PBEsol predicts that P substituting for Ge in Sc2GeTe (P63/mmc) (1 in 8) has a mean density of states in a window of roughly ±0.4 eV centred on EF of 0.324 states/eV per atom.